Computed values

When orthorhombic sodium palladium uranium sulfide (NaPdUS3) (No. 63) is calculated with r2SCAN, the shortest Pd–S distance is 2.37 Å, the shortest U–S distance is 2.67 Å and the shortest Na–S distance is 2.97 Å. We ran r2SCAN on trigonal EuCrPoO6 (No. 163) and found that its shortest Cr–O distance is 1.94 Å, its shortest Po–O distance is 2.08 Å and its shortest Eu–O distance is 2.38 Å. We ran r2SCAN+rVV10 on triclinic cerium copper bromide (Ce2CuBr8) (No. 1) and found that its shortest Cu–Br distance is 2.42 Å and its shortest Ce–Br distance is 2.87 Å. When tetragonal magnesium zirconium ruthenium silicide (MgZr2Ru5Si2) (No. 127) is calculated with r2SCAN, the shortest Ru–Si distance is 2.32 Å, the shortest Mg–Ru distance is 2.70 Å and the shortest Zr–Si distance is 2.73 Å. When trigonal lithium magnesium molybdenum chloride (LiMgMoCl6) (No. 163) is calculated with r2SCAN+U, the shortest Mo–Cl distance is 2.48 Å, the shortest Mg–Cl distance is 2.50 Å and the shortest Li–Cl distance is 2.65 Å. When BaCu2F8 (I-4) is calculated with r2SCAN, the shortest Cu–F distance is 1.73 Å and the shortest Ba–F distance is 2.59 Å. When tetragonal magnesium nickel vanadium oxide (Mg14NiVO16) (No. 123) is calculated with r2SCAN+U, the shortest Mg–O distance is 2.06 Å, the shortest Ni–O distance is 2.11 Å and the shortest V–O distance is 2.11 Å. We ran r2SCAN on orthorhombic La2GdSbO7 (No. 74) and found that its shortest Sb–O distance is 1.99 Å, its shortest Gd–O distance is 2.27 Å and its shortest La–O distance is 2.32 Å. When Li4IrCuGe2 (P-4m2) is calculated with r2SCAN, the shortest Ir–Ge distance is 2.53 Å, the shortest Li–Cu distance is 2.53 Å, the shortest Li–Ge distance is 2.53 Å and the dNN(Li–Li) is 2.53 Å. We ran r2SCAN+U on Na2YMoF8 (P2/m) and found that its shortest Mo–F distance is 2.05 Å, its shortest Y–F distance is 2.23 Å and its shortest Na–F distance is 2.27 Å. We ran r2SCAN+rVV10 on orthorhombic intermetallic In2SnBi (No. 59) and found that its shortest In–Bi distance is 3.05 Å and its shortest In–Sn distance is 3.05 Å. We ran r2SCAN on hexagonal scandium copper carbide (Sc3CuC2) (No. 194) and found that its shortest Sc–C distance is 2.20 Å and its shortest Sc–Cu distance is 2.91 Å. When hexagonal platinum silver boride (Pt3AgB) (No. 187) is calculated with r2SCAN, the shortest Pt–B distance is 2.15 Å and the dNN(Ag–Ag) is 2.80 Å. We ran r2SCAN on HfPd4Au3 (I4/mmm) and found that its shortest Hf–Pd distance is 2.79 Å and its shortest Pd–Au distance is 2.79 Å. We ran r2SCAN on orthorhombic Sm2CuAs3O (No. 62) and found that its shortest Sm–O distance is 2.29 Å, its shortest Cu–As distance is 2.50 Å, its dNN(As–As) is 2.57 Å and its shortest Sm–As distance is 3.00 Å. When Rb6Ag2O (P63mc) is calculated with r2SCAN, the shortest Rb–O distance is 2.71 Å and the shortest Rb–Ag distance is 3.93 Å. We ran r2SCAN on SrIrO3 (P-1) and found that its shortest Ir–O distance is 1.98 Å and its shortest Sr–O distance is 2.45 Å. When trigonal barium magnesium iridium oxide (BaMgIrO6) (No. 149) is calculated with r2SCAN, the shortest Ir–O distance is 1.87 Å, the shortest Mg–O distance is 2.05 Å and the shortest Ba–O distance is 2.68 Å. When tetragonal intermetallic Sc2CuGa (No. 123) is calculated with r2SCAN, the shortest Sc–Cu distance is 2.80 Å and the shortest Sc–Ga distance is 2.90 Å. We ran r2SCAN on cubic intermetallic EuZn13 (No. 226) and found that its dNN(Zn–Zn) is 2.52 Å and its shortest Eu–Zn distance is 3.50 Å. When A15 Ti3Ir (Pm-3n) is calculated with r2SCAN, the dNN(Ti–Ti) is 2.50 Å and the shortest Ti–Ir distance is 2.80 Å. When tetragonal calcium silver gold silicide (Ca2AgAu4Si3) (No. 115) is calculated with r2SCAN, the shortest Au–Si distance is 2.37 Å, the shortest Ag–Au distance is 2.66 Å and the shortest Ca–Au distance is 3.26 Å. We ran r2SCAN+rVV10 on Sr5In4Bi5 (P4nc) and found that its shortest In–Bi distance is 2.89 Å and its shortest Sr–Bi distance is 3.29 Å. We ran r2SCAN+rVV10 on orthorhombic intermetallic Ba2Cd3Bi4 (No. 64) and found that its shortest Cd–Bi distance is 2.95 Å and its shortest Ba–Bi distance is 3.63 Å.